Calculated properties

r²SCAN gives a Zn atom (bonded to 3 O; to 4 O without the defect; 1.43 Å from the defect) at an O vacancy with one H 2.6 Å away (charge -1; as H on metal; the missing O was bonded to 1 Ga and 2 Zn; the metals nearest to the vacant site are Zn at 1.4 Å, Zn at 1.5 Å, Zn at 1.8 Å, Ga at 2.5 Å and Zn at 2.9 Å) in Ga-Zn-O in the amorphous phase (Ga:Zn at. ratio 1:5) (remark: such values missed their lab check; a learned potential made the glass; it may ionize in a larger cell; metals trap two of the electrons, and in HSE06 such forms are almost never as stable as charge +1) a ⁶⁷Zn quadrupolar coupling constant C_Q of -19.5 MHz and a η_Q of 0.84.